Simulation summary

formula, space group, system, theory, remark, result
GdAuIn, P-62m, "(11-21) surface, ending in AuIn over Gd and, on the other side, ending in 2 Au over 2 Gd", r2SCAN, -, mean surface excess energy per unit area 1.05 J/m²; mean tensile surface stress averaged over in-plane directions 1.2 N/m
ZnSnP14, Pnma, "C on P's site, site 8d at 0.02 0.58 0.85", r²SCAN with HSE06 band edges, -, number of unpaired spins in charge state 0 1; number of unpaired spins in charge state -1 0.00
In2(C2O4)(SeO3)2·4H2O, P-1, "(010) surface, ending in H over O, from the bulk band edges", r²SCAN+rVV10, -, ionisation energy 6.84 eV
Al₃GaP₄, "P4̄3m, cubic", "(110)-oriented surface, outermost layer GaAlP₂, subsurface Al₂P₂, from the bulk band edges", HSE06, -, EA 3.84 eV
tetradymite-type Bi₂Se₂Te, -, tellurium monovacancy (VTe), HSE06, -, (2+/0) CTL above the VBM 0.85 eV; (2+/0) CTL below the CBM 0.34 eV
type-I clathrate Na₄Si₂₃, -, "(110)-oriented surface, outermost layer 2 Si, subsurface 2 Si and Si", r2SCAN, -, vacuum work function 4.05 eV
Sb2S3, C2/m, "S vacancy, site 4i at 0.43 0 0.15", r²SCAN+rVV10 with HSE06 band edges, further charges may be stable, "ZPL position for hole capture by a center of charge -2 1.11 eV; relaxation energy for hole capture in charge state -2 0.28 eV; PL peak position for radiative hole capture by the -2 charge state 0.82 eV; spectral width of the emission at T = 300 K (h⁺ capture, initial q = -2) 0.29 eV"
MnSe₄Zr₂, "C2/m, monoclinic", "(001)-oriented surface, outermost layer Se, subsurface Zr", r2SCAN, -, mean in-plane tensile surface stress 0.4 N/m
O₈Sr₆Zr, "Fm3̄m, cubic", "neutral oxygen monovacancy (VO), Wyckoff position 24e at (0.21, 0, 0), O-rich limit", r2SCAN, -, formation energy of the unrelaxed defect 7.01 eV; change in net magnetic moment 0.0 Bohr magnetons
orthorhombic BaAgP3O9, P212121, substitutional Tb impurity at the Ag site, r²SCAN with HSE06 band edges, further charges may be stable, unpaired electron count excluding 4f shells at charge +2 0.00; unpaired electron count excluding 4f shells at charge +1 1
BiO₃Sc, "C2/m, monoclinic", "(001)-oriented surface, outermost layer O, subsurface Bi", r2SCAN, -, surface energy per unit area 0.53 J/m²
Ca₃Ge₂P₄, "P2₁/c, monoclinic", -, r2SCAN, -, hull distance 0.0 meV per atom; cohesive energy of the solid 4.00 eV/atom; density ρ 3.17 g/cm3